Simulation summary

Formula  Space group  Method  Remark  Total magnetic moment per atom [μB/atom]
SrGa2AsH2  P1  r²SCAN  -  0.00
Li3ICl6  P-1  r²SCAN+D4  -  0.00
NaTa(BO3)2  R-3  r²SCAN  -  0.00
BiTaSe2  P-6m2  r²SCAN  -  0.00
CaICl  Pmn21  r²SCAN+rVV10  -  0.00
KNi3GaS2  R-3m  r²SCAN  -  0.00
LuRhAl5  P4/mmm  GGA-PBE  -  0.00
Sr2IrPb6  Fm-3m  r²SCAN  -  0.00
Cs4Ag3AuI8  Pm  r²SCAN+rVV10  -  0.00
LiSc2Ga  Fm-3m  r²SCAN  the magnetic order is undecided  0.09
CaCo2Ga9  P6/mmm  r²SCAN  -  0.00
WC-type ReC  -  GGA-PBE  -  0.00
LiTcNiSi  F-43m  r²SCAN  the magnetic order is undecided  0.09
SrSb2O6  C2/m  HSE  -  0.00
LaPuZn2  P4/mmm  r²SCAN  -  0.00
MgAs2O6  P-31m  r²SCAN  -  0.00
K2NaB3O6  C2/c  r²SCAN  -  0.00
CdIn4I6  P4/mnc  r²SCAN+rVV10  -  0.00
KTaB2O6  Pmn21  r²SCAN  -  0.00
SrMgBiH  P3m1  GGA-PBEsol  -  0.00
K2GeP2  Ibam  r²SCAN+rVV10  -  0.00
PdAsH  Imma  r²SCAN  -  0.00
Li2Mg2S3  R-3m  r²SCAN  -  0.00
SrCaCdO3  C2/m  HSE  -  0.00